DFT results

Q: What does B3LYP-D4/C-PCM with 12 explicit outer waters give for aqueous [YF(OH)(H2O)6]⁺ (dodecahedral, singlet)?
A: The mean length of the Y–F bonds is 2.226 angstrom, the average Y–OH bond length is 2.274 angstrom, the average Y–OH₂ bond length is 2.455 angstrom, the H-bond count with outer waters (solute as donor) is 11 and the n$_{HB}$ accepted from outer-shell waters is 6.

Task: estimate the B3LYP-D4/C-PCM with 12 explicit outer waters result for [YF$_3$(OH)(H$_2$O)$_4$]⁻(aq) (dodecahedral, singlet).
Answer: mean length of the Y–F bonds 2.243 angstrom, average Y–OH bond length 2.267 angstrom, average Y–OH₂ bond length 2.540 angstrom, H-bond count with outer waters (solute as donor) 6 and n$_{HB}$ accepted from outer-shell waters 11